## ZnO:P (P63mc, [P] = 2.6×10²¹ cm⁻³, 6.25% of Zn sites), periodic array of neutral dopants, at the undoped r2SCAN lattice, site symmetry m, no spin-orbit coupling
HSE06 on r²SCAN geometries results
remark: not checked against measurements; the Fermi level is uncertain
ε_F − ε_c: 1.371 eV

## cubic SrTiO₃ (Pm-3m) doped with Nb on 6.25% of the Ti sites (1.0×10²¹ cm⁻³), periodic array of neutral dopants, at the undoped r2SCAN lattice, no spin-orbit coupling
TASK on r²SCAN geometries results
remark: not checked against measurements; forms that distort the whole host were lower
Fermi level referenced to the CBM in the charged, jellium-compensated undoped cell with as many conduction electrons: 0.140 eV